crystal	space group	system	method	remark	result
the reaction SiH2Cl2* → SiH2Cl* + Cl* on Ni/Si-terminated NiSi(111) precovered with 2.6 Si per nm²	-	1.16 nm² cell	optB88-vdW//rev-vdW-DF2	the same calculation in rev-vdW-DF2 missed its lab check on clean surfaces' barriers	activation energy (Ea) relative to the adsorbed reactant state 1.01 eV; reverse barrier height, Eb,rev, from products at infinite separation on the surface 1.69 eV; energy of the activated complex relative to the reactant in the gas phase 0.52 eV
amorphous Al2O3 with 7.2 OH/nm²	-	reaction [CHO2]* + MoCl5 → Cl* + [CHO2]MoCl4* at a full inhibitor layer of HCOOH (bound by HCOOH + OH* → CHO2* + H2O; 4.5 per nm²), less one molecule per cell,, lateral cell area 1.11 nm², under 10 Pa of gas	transition-state theory on optB88-vdW//r²SCAN+rVV10	not checked against measurements; one patch of a glass that a learned potential made; the slab has a lower form; with estimated vibrations	log k (base 10, k in s⁻¹) for the surface reaction from the adsorbed state at 400 °C 1.9
(101) surface of α-cristobalite SiO2 with 4.9 single Si-OH groups per nm²	-	reaction aniline → NHPh* + H* (by N-H scission, opening one of the surface's Si-O bonds), lateral cell area 1.63 nm², under 10 Pa of gas	transition-state theory on r²SCAN+rVV10	this method missed its lab check on sticking probabilities; the product can fall back, so it assumes a further step that takes 1 s; with estimated vibrations	log10(r_net / s⁻¹) per site at 150 °C, competing reactions neglected -22.4; log10(r_net / s⁻¹) per site at 250 °C, competing reactions neglected -20.9; log10(r_net / s⁻¹) per site at 350 °C, competing reactions neglected -19.9; log10(r_net / s⁻¹) per site at 450 °C, competing reactions neglected -19.1
H-for-O substitution in the TiN(001)/a-Al2O3/TiN(001) stack	-	1.9 Å from the outermost atomic plane of the electrode at interface 1, coordinated by 3 Al and 1 Ti, 8.6×10¹³ cm⁻²	HSE	one site in one model; includes another atom's leaving its site; includes a wider rearrangement of the stack; not checked against measurements	E_f(EF,electrode) relative to molecular H2 and molecular O2 5.62 eV
interstitial Ir atom in fluorinated silicate glass (SiOF) containing 7% F	-	charge +2, Fermi level at the gap centre, ⟨lowest-energy site⟩ averaged over the simulation cells	r²SCAN	not checked against measurements; the glass is a bond-switching model	insertion energy relative to bulk Ir 7.92 eV; dissolution energy with respect to a free Ir atom 0.82 eV
BAs	F-43m	Ge on As's site at the coherent twin boundary on (111), a rotation twin, charge -1	HSE06 on r²SCAN geometries (VASP)	not checked against measurements; uncertain by about 0.005 eV from the potential step across the fault	dopant segregation energy at the site closest to the fault plane, taken from the side of the polar fault with the lower dopant energy, negative values meaning segregation is favored -0.020 eV
4H-SiC	-	Rh interstitial defect, total magnetic moment 0 μB for q = +3 and 1 μB for q = +2	HSE	-	ΔQ in the one-dimensional configuration coordinate diagram (+3/+2) 0.95 amu^½ Å; maximum displacement of any atom between the q = +3 and q = +2 geometries 0.10 angstrom
the aqueous cleavage of the Si-O bond of Si(OH)3-OAl(OH)3⁻ (a cluster model of a silicate of Al) by water (helped by H3PO4)	-	3 further explicit waters, etchant at 1 mol/L, associative path	ωB97M-V/SMD//B3LYP-D4	this method missed its lab check; includes the metal's uptake of water; the metal may hold too few waters; forms with a further bridge, which can be much lower, were left out	free energy of the pre-reaction complex with respect to the isolated reactants at 25 °C -5.1 kJ mol⁻¹; activation free energy from the separated reactants to the first transition state (Si–O bond formation) at 25 °C 67.5 kJ mol⁻¹; relative Gibbs energy of intermediate 1 (adduct, 25 °C, separated reactants = 0) 58.1 kJ mol⁻¹; ΔG of the second intermediate vs. separated reactants (adduct, 25 °C) 46.9 kJ mol⁻¹; G(TS3, Si-O breaking) − ΣG(isolated reactants) at 25 °C 51.5 kJ mol⁻¹; ΔG of the product complex vs. separated reactants (25 °C) 3.6 kJ mol⁻¹
amorphous TiO2 with 4.1 OH/nm²	-	reaction C2H3O2* + H2O → AcOH + OH* at a full inhibitor layer of acetic acid (bound by AcOH + OH* → C2H3O2* + H2O; 4.1 per nm²), lateral cell area 1.46 nm², under 10 Pa of gas	transition-state theory on HSE06-D3(BJ)//r²SCAN+rVV10	r2SCAN+rVV10 missed its lab check on layers' densities and losses; includes a rearrangement of the surface; one patch of a glass that a learned potential made; the loss may only thin the layer	log10(r_net / s⁻¹) per site at 150 °C, competing reactions neglected 0.0; log10(r_net / s⁻¹) per site at 250 °C, competing reactions neglected 1.2; log10(r_net / s⁻¹) per site at 350 °C, competing reactions neglected 2.0; log10(r_net / s⁻¹) per site at 450 °C, competing reactions neglected 2.6
free-standing pristine h-BN monolayer with one Ru adatom	-	-	HSE06+rVV10 on r²SCAN+rVV10 geometries	not checked against measurements; the top is a crossing of two electronic states	through-plane migration barrier across the sheet from the landing site 6.03 eV
clean AlN(000-1)-(2×2) surface with Al adatoms	-	reaction Ga(CH3)3(g) → Ga(CH3)2* + CH3* (dissociative adsorption; Ga(CH3)2 goes to the N rest atom and CH3 to the Al adatom) at an adatom and the nearest rest atom (bare Al and bare N), 1.00 nm² slab cell	r²SCAN+rVV10	-	net Bader charge of the reacting N atom at the saddle point -2.30 e; net Bader charge of the reacting Al atom at the saddle point 2.45 e; net Bader charge of the reacting Ga atom at the saddle point 1.46 e; net Bader charge of the reacting C atom at the saddle point -0.62 e
an isolated pair of neutral Co and As atoms	-	lowest electronic state found, classical scattering by the repulsive part of the potential, by centre-of-mass energy	scalar-relativistic PBE0	not checked against measurements	momentum-transfer cross section at 100 eV 3.59 Å²; momentum-transfer cross section at 300 eV 2.29 Å²; momentum-transfer cross section at 1000 eV 1.23 Å²; momentum-transfer cross section at 3000 eV 0.618 Å²
SH⁻ formation via Ta atom loss upon electron attachment to gas-phase Ta(SH)	-	-	CCSD(T)//ωB97X-D3(BJ)	not checked against measurements; a ground state's spin is unsure; an atom's spin-orbit lowering may be too small	thermodynamic energy threshold E_thr at 0 K 0.98 eV
LaPdGa6	P4/mmm	r2SCAN structure	r²SCAN	-	average Fermi velocity 8.03 ×10⁵ m/s
bixbyite In2O3	-	Se substitutional on O, charge 0, atom: O with 4 In at 2.14 to 2.28 Å, 2.8 Å from the defect	r²SCAN	-	ground-state partial charge on oxygen from Bader analysis -1.28 e; O Bader charge variation ΔQ with respect to the perfect lattice 0.01 e
an isolated pair of neutral Ir and Au atoms	-	lowest electronic state found, relative to the separate atoms	scalar-relativistic PBE0	not checked against measurements	pair interaction energy at an interatomic distance of 0.45 Å 7962.2 eV; pair interaction energy at an interatomic distance of 0.5 Å 5529.1 eV; pair interaction energy at an interatomic distance of 0.6 Å 2844.3 eV; pair interaction energy at an interatomic distance of 0.7 Å 1579.1 eV; pair interaction energy at an interatomic distance of 0.8 Å 913.5 eV; pair interaction energy at an interatomic distance of 0.9 Å 544.2 eV
Cu(111) (clean) vs. a-SiO2 (4.1 OH nm⁻²)	-	initial uptake of trichloro(cyclopentadienyl)hafnium after the inhibitor aniline (100 Pa; a layer with a one-molecule gap in each cell wherever it stays), gas-phase precursor at a pressure of 10 Pa	transition-state theory on r²SCAN+rVV10 (no better than guessing on published processes)	this method missed its lab check on sticking probabilities; first steps on ideal surfaces, not a film's selectivity; one patch of a glass that a learned potential made; the limits are for a further step that takes 1 s or no time; the slab has a lower form; this approach missed its lab check on selectivity; uptake on Cu(111) may be too low; uptake on SiO2 may be too low	lower bound on log10 of the ratio of uptake rates, Cu(111) to SiO2, at 350 °C -4.8; upper bound of log_10(r_Cu(111)/r_SiO2), r = uptake rate, at 350 °C 2.8
octafluorocyclobutane adsorbed on bare W(110)	-	coverage 0.88 per nm², intact	r²SCAN+rVV10	-	net Bader charge of the adsorbate -0.11 e; work function shift upon adsorption -0.25 eV
heavily tantalum-doped β-Ga2O3 (C2/m) with dopants occupying 4.17% of the gallium sites (1.6×10²¹ atoms/cm³)	-	periodic array of neutral dopants, site beside 6 O, at the undoped r2SCAN lattice	r²SCAN	not checked against measurements	mean stress-free linear lattice strain 0.684 %; lattice strain along a if the cell were freed 0.529 %; lattice strain along b if the cell were freed 0.965 %; lattice strain normal to a and b if the cell were freed 0.556 %; solute lattice expansion coefficient (linear strain per solute number density) 4.31 Å³; computed energy gap change attributable purely to doping-induced lattice strain -0.162 eV
tetragonal (P42/nmc) phase of HfO2 doped with Be on 3.12% of cation sites, with 1.56% of the O sites vacant for charge compensation	-	coherent with the (111) plane of the polar phase at +2% biaxial strain, in its own most stable orientation, one SQS supercell (Hf31BeO63)	r²SCAN	not checked against measurements; the tetragonal cell is distorted, and is tetragonal only on average	minimum pseudocubic lattice parameter 5.066 angstrom; intermediate pseudo-cubic cell parameter 5.120 angstrom; largest pseudocubic lattice parameter 5.200 angstrom
gas-phase reaction Si(NiPr2)(OMe)3 → Si(NHiPr)(OMe)3 + propene	-	-	ωB97M-V//PBE0-D3(BJ)	not checked against measurements	one-step enthalpic barrier at 298 K 290.3 kJ mol⁻¹; ΔG^‡ for one step at 298 K, 1 bar 293 kJ mol⁻¹; ΔG^‡ for one step at 500 K, 1 bar 294 kJ mol⁻¹; ΔG^‡ for one step at 700 K, 1 bar 294 kJ mol⁻¹
amorphous InGaZnO4 generated with a cooling rate of 270 K/ps	-	H atom (neighbours Zn at 1.68 Å (which has 4 O), Zn at 1.70 Å (4 O); nearest O at 2.40 and 2.42 Å) at interstitial H (charge 0; as H on metal; nearest metals Zn at 1.7 Å, Zn at 1.7 Å, Zn at 2.6 Å, Zn at 2.7 Å and Zn at 3.0 Å)	r²SCAN	a learned potential made the glass; this form is never the stable one in HSE06	isotropic part of the ¹H hyperfine tensor 527 MHz; principal value of A(¹H) with the smallest magnitude 526 MHz; second-strongest principal hyperfine coupling to the hydrogen-1 nucleus 527 MHz; largest-magnitude eigenvalue of the ¹H hyperfine matrix 528 MHz
Pt2Si	I4/mmm	Pt monovacancy	r²SCAN + dilute-defect thermodynamics	this method missed its lab check on diffusion in compounds	effective formation energy at 300 °C in the stoichiometric crystal 1.16 eV; apparent activation energy of defect formation at 300 °C for a 0.2 at.% Pt excess 1.74 eV; apparent activation energy of defect formation at 300 °C for a 0.2 at.% Si excess 0.20 eV
free-standing slab model of the (011) surface of polar orthorhombic Pmn2_1 HfO2 containing 5 cation layers	-	indexed on a 3.4 × 5.1 × 3.8 Å cell, 1×2 cell, with 1 × (O²⁻ added on the positive face and O²⁻ taken off on the negative face) per 87 Å² cell	PBEsol on r²SCAN+rVV10 geometries	not checked against measurements; includes the effect of the field from its faces' net charge; it may have no barrier to the lower form; only metastable	surface excess energy per unit area relative to the parent crystal, averaged over both sides 1.240 J/m^2; energy with respect to the bulk monoclinic (P21/c) phase 451.3 meV per cation